Task: estimate the r2SCAN result for Si: silicon with 3 Ag and 1 H added, structure fe2a3a.
Answer: energy relative to the initial configuration -2.05 eV